First-principles data

Co2FeAl (Fm-3m), Si substituting for Al, 1 in 8 by r2SCAN meta-GGA -> lattice constant a 5.650 Å, mean distance from the doped site to its 8 nearest neighbours 2.404 Å, change in volume per atom -0.460 %
monoclinic Ca3Al2As4 (C2/c) by r2SCAN meta-GGA -> lattice constant a 12.99 Å, lattice constant b 10.11 Å, lattice constant c 6.636 Å
BaPdSn3, (100) film, roughly 10 Å in thickness, outermost Pd sites occupied by Au by r2SCAN meta-GGA (remark: doubtful) -> density of states within about 0.2 eV of the Fermi level 0.303 states/eV per atom
hexagonal MgScGa (P-62m) by r2SCAN meta-GGA -> volume 19.9 Å³/atom